Computed values

- ZrTiIr (I4mm, no. 107): r²SCAN compression modulus 170 GPa
- YGa7N8 (Cm, no. 8): r²SCAN compression modulus 176 GPa
- Ca5Y3Mn3Ti5O24 (P1, no. 1): r2SCAN+U compression modulus 174 GPa
- Cu2CoO4 (Fd-3m): r2SCAN+U compression modulus 184 GPa